compound  space group  case  method  remark  result
RhZrMg₂  No. 12  neutral Zr-site vacancy, 32-atom host supercell  r2SCAN meta-GGA  -  density of states within about 0.4 eV of the Fermi level 0.556 states/eV per atom
Pd₂Y₃  No. 127  -  HSE12s  -  density of states within about 0.4 eV of the Fermi level 0.823 states/eV per atom
Ni₃Pt₅Ge₇Si  No. 6  -  r2SCAN+rVV10  -  density of states within about 0.4 eV of the Fermi level 0.293 states/eV per atom
PdNi3GeSi3  R3  neutral Ni vacancy, 32-atom cell  r2SCAN-L  doubtful: the average over energy may be far from the value at the Fermi level itself, and can even change the other way  density of states within about 0.4 eV of the Fermi level 0.395 states/eV per atom
Al₆Rh₂CoRu₃  No. 65  -  SG4  -  density of states within about 0.4 eV of the Fermi level 0.496 states/eV per atom
NiIr₂Zr  No. 123  Co substituting for Ni, on 1 of 8 sublattice sites  r2SCAN meta-GGA  -  density of states within about 0.4 eV of the Fermi level 0.721 states/eV per atom
VHfS₄  No. 164  Ga substituting for vanadium, on 1 of 6 sublattice sites  rVV10  -  density of states within about 0.4 eV of the Fermi level 0.331 states/eV per atom; spin polarisation near the Fermi level 82.78 %; net spin moment of the cell 4 μB; largest spin moment on one atom 1.230 μB
WHfSi  No. 62  K substituting for Hf, on 1 of 8 sublattice sites  HSE06 hybrid DFT  -  density of states within about 0.4 eV of the Fermi level 0.234 states/eV per atom
WP2  Cmc21  Sc substituting for W, 1 in 12  DFT (PBEsol)  -  density of states within about 0.4 eV of the Fermi level 0.223 states/eV per atom
cubic perovskite SrFeO3  Pm-3m  La substituting for Sr, 1 in 7  r2SCAN+rVV10  -  density of states within about 0.4 eV of the Fermi level 0.183 states/eV per atom; spin polarisation near the Fermi level 1.87 %; net spin moment of the cell 27.8 μB; largest spin moment on one atom 3.350 μB
GaAu₂La₂  No. 127  Y substituting for La, on 1 of 12 sublattice sites  optPBE-vdW  -  density of states within about 0.4 eV of the Fermi level 0.738 states/eV per atom
ScTe  P63/mmc  -  MS0  -  density of states within about 0.4 eV of the Fermi level 0.617 states/eV per atom